Simulation summary

## beta-Zn2P2O7 [C2/m, #12]
PBE results
average nearest-neighbor distance at the 4-coordinate P site: 1.550 Å

## Ga2In2P3Sb [Cm, #8]
PBE results
average nearest-neighbor distance at the 4-coordinate P site: 2.504 Å

## GaInAsP [Cm, #8]
PBEsol results
average nearest-neighbor distance at the 4-coordinate P site: 2.466 Å